Simulation summary

Crystal	Space group	System	measured	Theory	Calculated electronic band gap [eV]
Ta3NbSe8	R-3m	-	-	HSE06+D3(BJ)	0.0
RhPS	P213	-	-	DFT-PBEsol	1.5
Ti2RuSi2	P4/mbm	-	-	DFT-HSE06	0.0
cristobalite-type AlPO4	I-4	-1% biaxial strain in the (001) plane	unstrained AlPO4 (phase not stated): optical gap = 8.1 eV	DFT-r2SCAN	6.5
ordered In0.375Ga0.625P0.25As0.75	R3m	under biaxial strain of -0.8% in the (0001) plane	-	DFT-PBEsol	0.0
BaAg2Sn2	I4/mmm	-	-	HISS	0.0
Ge2STe	I-42d	-	-	DFT-PBEsol	0.0
BaSnPbO3	Cc	-	-	DFT-r2SCAN	1.8
BaRu	P63/mmc	-	-	DFT-HSE06	0.0
Ta2TiMo9	Immm	-	-	DFT (LDA)	0.0
Mo4WRu3	I4/mmm	constrained to the Ta4WRu3 lattice	-	HSEsol	0.0
Hf3Co2Cu	P4/mmm	-	-	DFT-HSE06	0.0
zinc-blende AlN	-	under biaxial strain of +1% in the (001) plane	unstrained AlN (zinc blende, F-43m): band gap = 5.34 eV (indirect)	SCAN	3.8
InRuAs	P-62m	-	-	TM	0.0
InGa5P3Sb3	P3m1	-3% (11-20) biaxial strain, out-of-plane dimension fixed	-	DFT (LDA)	0.0
HfZn3	I4/mmm	-	-	DFT-HSE06	0.0
Li2NaTaS4	P-42m	+4.5% (001) biaxial strain, out-of-plane dimension fixed	-	DFT-HSE06	4.2
Zr4RhGa	I422	-	-	DFT-PBEsol	0.0
TiNbGaAl	Pmmm	under biaxial strain of -2% in the (100) plane	-	optB86b-vdW	0.0
Li5HF4	R-3m	-	-	DFT-PBEsol	5.1
TaMoInC	P-6m2	-	-	DFT-PBEsol	0.0
Sr2MgAl	R3m	on the lattice of Sr2MgZn	-	r²SCAN+SOC	0.0
TaAuNi2	I4/mmm	-	-	DFT-HSE06	0.0
PbCdSTe	P3m1	-	-	DFT-HSE06	1.4